According to transition-state theory on RPBE with r2SCAN+rVV10's prefactor, a single Ru atom adsorbed on a pseudomorphic Ir single layer on Ru(0001) (remark: not checked against measurements; functionals disagree on its spin; the added element's arrangement is assumed) has a hopping rate per path in the easiest direction at 25 °C of 3e+07 s⁻¹, a hopping rate per path in the easiest direction at 100 °C of 2.9e+08 s⁻¹, a hopping rate per path in the easiest direction at 250 °C of 3.8e+09 s⁻¹ and a hopping rate per path in the easiest direction at 400 °C of 1.6e+10 s⁻¹. According to transition-state theory on PBEsol, a single Ru adatom on the Ru/Cu(100) surface alloy with 25% Ru in the top layer (remark: not checked against measurements; the added element's arrangement is assumed) has a hopping rate per path in the easiest direction at 25 °C of 6e-07 s⁻¹, a hopping rate per path in the easiest direction at 100 °C of 0.0038 s⁻¹, a hopping rate per path in the easiest direction at 250 °C of 80 s⁻¹ and a hopping rate per path in the easiest direction at 400 °C of 20000 s⁻¹. According to transition-state theory on r2SCAN+rVV10, a single iron atom on the (110) face of molybdenum (remark: this method missed its lab check on barriers) has a hopping rate per path in the easiest direction at 25 °C of 250000 s⁻¹, a hopping rate per path in the easiest direction at 100 °C of 6e+06 s⁻¹, a hopping rate per path in the easiest direction at 250 °C of 2.2e+08 s⁻¹ and a hopping rate per path in the easiest direction at 400 °C of 1.7e+09 s⁻¹. According to transition-state theory on r2SCAN+rVV10, a single tungsten atom on the (111) face of gold (remark: this method missed its lab check on barriers; the adatom is metastable, as it's lower once it enters or rearranges the surface; only a scale, as the barrier is under 3 kT) has a hopping rate per path in the easiest direction at 25 °C of 1.8e+11 s⁻¹, a hopping rate per path in the easiest direction at 100 °C of 2.8e+11 s⁻¹, a hopping rate per path in the easiest direction at 250 °C of 4.8e+11 s⁻¹ and a hopping rate per path in the easiest direction at 400 °C of 6.5e+11 s⁻¹. At the transition-state theory on r2SCAN+rVV10 level, Cu/Cu(1 ML)/Ir(111) with the overlayer pseudomorphic, single adatom (remark: not checked against measurements; the added element's arrangement is assumed) shows a hopping rate per path in the easiest direction at 25 °C of 3.9e+10 s⁻¹ and a hopping rate per path in the easiest direction at 100 °C of 8.8e+10 s⁻¹. According to transition-state theory on r2SCAN+rVV10, a single Al adatom on θ-TaN(0001), with a full layer of NH in the places of the next N (remark: this method missed its lab check on barriers; the program warned about an electronic state; the slab's magnetism may be an artefact; an idealized termination; the prefactor is assumed, and may be tenfold off) has a hopping rate per path in the easiest direction at 25 °C of 2e-05 s⁻¹, a hopping rate per path in the easiest direction at 100 °C of 0.082 s⁻¹, a hopping rate per path in the easiest direction at 250 °C of 1200 s⁻¹ and a hopping rate per path in the easiest direction at 400 °C of 250000 s⁻¹. According to transition-state theory on r2SCAN+rVV10, a single Cu adatom on bare monoclinic HfO2(-111) (remark: this method missed its lab check on barriers; the search for paths was incomplete; a lower route may have been missed) has a hopping rate per path in the easiest direction at 25 °C of 0.88 s⁻¹, a hopping rate per path in the easiest direction at 100 °C of 330 s⁻¹, a hopping rate per path in the easiest direction at 250 °C of 300000 s⁻¹ and a hopping rate per path in the easiest direction at 400 °C of 1.3e+07 s⁻¹. According to transition-state theory on RPBE with r2SCAN+rVV10's prefactor, a single W atom adsorbed on a pseudomorphic Pd single layer on W(110) (remark: not checked against measurements; the added element's arrangement is assumed) has a hopping rate per path in the easiest direction at 25 °C of 29 s⁻¹, a hopping rate per path in the easiest direction at 100 °C of 5300 s⁻¹, a hopping rate per path in the easiest direction at 250 °C of 2e+06 s⁻¹ and a hopping rate per path in the easiest direction at 400 °C of 5.5e+07 s⁻¹.